First-principles data

We ran LAK + Landauer transport on C at the Σ5 (310)[001] symmetric tilt grain boundary in bcc W (interstitial, 6.3 solute atoms per nm²) (remark: the same calculation in r2SCAN missed its lab check on pure metals' clean boundaries; the solute changed the boundary's structure; may not be converged) and found that its specific resistance added to the clean boundary's is 1.12 fΩ m², its specific resistance is 2.40 fΩ m², its mean electron reflection probability is 64.8 % and its Landauer conductance per area is 0.2695 ×10¹⁵ S/m².